Simulation summary

Compound, Space group, Method, Result
CaSnO₃, Imma, GGA-PBEsol, ΔEf -2.3 eV per atom
SnGe₅, P3m1, revTPSS, average DOS within approximately ±0.2 eV of the Fermi level 0.046 states/eV per atom